Calculated properties

formula  symmetry  theory  energy separation between the two highest valence bands [eV]
Br2 Ge1 Hg1  R3m, rhombohedral  r2SCAN+rVV10  1.15